According to MS2, the point defect In_Pb in cubic lead disulfide (PbS2) [Pa-3] (substituted fraction x = 1/16) has a computed largest E_g near the Fermi energy of 0.364 eV and a computed HOMO-LUMO gap of 0.000 eV. According to MN15, triclinic MoN3Sr [P1] has a computed largest E_g near the Fermi energy of 3.159 eV and a computed HOMO-LUMO gap of 3.159 eV.